Simulation summary

| Compound | Case | Method | Remark | Result |
|---|---|---|---|---|
| GeSe2 (amorphous) | reaction Ge-Se + H2O → Ge-OH + H-Se of one molecule with one Ge-Se bond, at one 2.4 Å bond picked as typical, with the attacked Ge bonded to 4 Se, and the leaving Se to 2 Ge at an angle of 101° to the bond, in the product | r²SCAN+rVV10 | a learned potential made the glass | Bader charge of the attacked Ge 1.36 e; Bader charge of the leaving Se -0.19 e; Bader charge of the molecule's O -1.27 e; Bader charge of the transferred H -0.03 e |
| GeSe (amorphous) | reaction Ge-Se + HCl → Ge-Cl + H-Se of one molecule with one Ge-Se bond, at one 2.43 Å bond picked as typical, with the attacked Ge bonded to 2 Se and 1 Ge, and the leaving Se to 2 Ge at an angle of 104° to the bond, in the product | r²SCAN+rVV10 | a learned potential made the glass; the attacked bond doesn't fully break | Bader charge of the attacked Ge 0.71 e; Bader charge of the leaving Se -0.27 e; Bader charge of the molecule's Cl -0.63 e; Bader charge of the transferred H -0.04 e |